Simulation summary

Crystal  Space group  System  Functional  Remark  Result
MoSi₂  I4/mmm  freestanding 1.19 nm thick membrane with (101) surface orientation, made, 12 atomic layers thick, terminated on each side by Si 0.99 Å above the next Mo plane before relaxation, ordered top-side H adsorption at 7.4×10¹⁴ atoms/cm²  PBEsol on rescaled r²SCAN geometries  this method missed its lab check on elements' work functions  (Φ_top + Φ_bottom)/2 4.71 eV
HfN  Fm3̄m  freestanding 1.8 nm thick membrane with (100) surface orientation, made, 8-layer slab  PBEsol on rescaled r²SCAN geometries  this method missed its lab check on elements' work functions  work function 2.33 eV
Cu₃Al  Pmmn  freestanding 0.89 nm thick membrane with (001) surface orientation, made, 8 atomic planes, both surfaces mixed Al-Cu, terminating cut 0.77 Å above the next Cu plane, b longer than a  r2SCAN  this method missed its lab check on elements' work functions  work function 4.54 eV
iridium (100) surface, bare before adsorption, with 27.2 × 10¹⁴ F atoms/cm² adsorbed  -  1.18 nm² slab cell  RPBE//r²SCAN+rVV10  a rebuilt layer, which a real surface needn't reach; r2SCAN+rVV10 missed its lab check on level shifts  work function 7.51 eV; Φ(modified) − Φ(unmodified) 2.11 eV
initially bare Rh(111), after adsorbing 5.4 S per nm²  -  0.75 nm² cell  rev-vdW-DF2//r²SCAN+rVV10  r2SCAN+rVV10 missed its lab check on level shifts; r2SCAN+rVV10's magnetism here may be an artefact  work function 5.33 eV; Φ(modified) − Φ(unmodified) -0.11 eV
silver (111) surface, bare before adsorption, with 6.9 × 10¹⁴ F atoms/cm² adsorbed  -  0.86 nm² slab cell  RPBE//r²SCAN+rVV10  r2SCAN+rVV10 missed its lab check on level shifts  work function 6.69 eV; Φ(modified) − Φ(unmodified) 2.43 eV
Ti  P6₃/mmc  freestanding 1.27 nm thick membrane with (101̄0) surface orientation, made, 10-atomic-layer slab, Ti-terminated on both sides with an unrelaxed first interlayer spacing of 0.85 Å  PBEsol on rescaled r²SCAN geometries  this method missed its lab check on elements' work functions  work function 3.97 eV
Ni₂Si  Pnma  freestanding [100]-oriented nanowire, 0.47 nm in diameter,, wire stoichiometry Ni₅Si₃, 8 atoms in the 1D unit cell  r2SCAN  this method missed its lab check on elements' work functions; magnetic here, unlike the bulk, perhaps spuriously  work function 4.61 eV
PtAl  P2₁3  freestanding 4.88 nm thick membrane with (100) surface orientation, made, thickness 40 atomic layers, two mixed Al/Pt surfaces, each cut 0.92 Å above the underlying Al/Pt layer  r2SCAN  this method missed its lab check on elements' work functions  work function 4.53 eV
TaN  Fm3̄m  freestanding 1.1 nm thick membrane with (100) surface orientation, made, 5-layer slab  r2SCAN  this method missed its lab check on elements' work functions  work function 2.84 eV
Cu  Fm3̄m  freestanding 1.07 nm thick membrane with (100) surface orientation, made, 6 layers of atoms, upper face decorated with ordered nitrogen adatoms at an areal density of 7.8 nm⁻²  RPBE on rescaled r²SCAN geometries  this method missed its lab check on elements' work functions  (Φ_top + Φ_bottom)/2 4.46 eV
WC  P6̄m2  freestanding [0001]-oriented nanowire, 0.43 nm in diameter,, wire stoichiometry W₂C₂, 4 atoms in the 1D unit cell  PBEsol on rescaled r²SCAN geometries  this method missed its lab check on elements' work functions; partly reconstructed from the ideal cut  work function 4.93 eV
Al2Sc  Fd-3m  free-standing 0.36 nm thick (110) film, 3 atomic layers, both faces Al-terminated  PBEsol on rescaled r²SCAN geometries  this method missed its lab check on elements' work functions  work function 4.27 eV
Ta2Si  I4/mcm  free-standing 0.63 nm diameter [100] nanowire, 12 atoms per repeat, as Ta8Si4  PBEsol on rescaled r²SCAN geometries  this method missed its lab check on elements' work functions  work function 3.90 eV
Cu2Al3  P-3m1  free-standing 0.43 nm thick (10-10) film, 4 atomic layers, both faces Al-terminated  PBEsol on rescaled r²SCAN geometries  this method missed its lab check on elements' work functions  work function 4.31 eV
gold (111) surface, bare before adsorption, with 10.3 × 10¹⁴ O atoms/cm² adsorbed  -  0.87 nm² slab cell  RPBE//r²SCAN+rVV10  a rebuilt layer, which a real surface needn't reach; r2SCAN+rVV10 missed its lab check on level shifts  work function 5.56 eV; Φ(modified) − Φ(unmodified) 0.57 eV
W₂N  I4₁/amd  freestanding 0.43 nm thick membrane with (100) surface orientation, made, 2-layer slab  r2SCAN  this method missed its lab check on elements' work functions  work function 4.25 eV
Co  P63/mmc  free-standing 1.19 nm thick (0001) film, 6 atomic layers, with 9.6 Cl atoms/nm² adsorbed in an ordered layer on the top face  PBEsol  this method missed its lab check on elements' work functions  (Φ_top + Φ_bottom)/2 4.86 eV
PdSi  Pnma  freestanding [100]-oriented nanowire, 0.64 nm in diameter,, wire stoichiometry Pd₆Si₆, 12 atoms in the 1D unit cell  RPBE on rescaled r²SCAN geometries  this method missed its lab check on elements' work functions; counted from a Fermi level inside its gap  work function 4.66 eV
TiSi  Pnma  freestanding 1.75 nm thick membrane with (001) surface orientation, made, thickness 28 atomic layers, two mixed Si/Ti surfaces, each cut 1.13 Å above the underlying Si/Ti layer  RPBE on rescaled r²SCAN geometries  this method missed its lab check on elements' work functions  work function 3.78 eV
NH₂ on RuAl(110) with mixed Al/Ru termination  -  slab cell with a surface area of 1.01 nm²  rev-vdW-DF2  -  work function of the adsorbate-covered surface at 13.8 per nm² 2.83 eV; average net Bader charge on each adsorbate at 13.8 nm^-2 -0.53 e
initially bare ZrN(100), after adsorbing 7.2 Cl per nm²  -  0.84 nm² cell  RPBE//r²SCAN+rVV10  -  work function 5.64 eV; Φ(modified) − Φ(unmodified) 3.52 eV
CuAl₂  I4/mcm  freestanding 1.12 nm thick membrane with (101) surface orientation, made, 18 atomic layers thick, terminated on each side by Al 0.34 Å above the next Cu plane before relaxation, ordered top-side H adsorption at 4.3×10¹⁴ atoms/cm²  RPBE on rescaled r²SCAN geometries  this method missed its lab check on elements' work functions  (Φ_top + Φ_bottom)/2 4.34 eV
adlayer of CH₃C on Al-terminated D023-ZrAl₃(110)  -  slab cell with a surface area of 1.47 nm²  rev-vdW-DF2  the surface itself rearranges  work function of the adsorbate-covered surface at 8.2 per nm² 3.55 eV; work function of the adsorbate-covered surface at 8.8 per nm² 3.67 eV; work function of the adsorbate-covered surface at 9.5 per nm² 3.72 eV; work function of the adsorbate-covered surface at 10.2 per nm² 3.70 eV; average net Bader charge on each adsorbate at 10.2 nm^-2 -1.88 e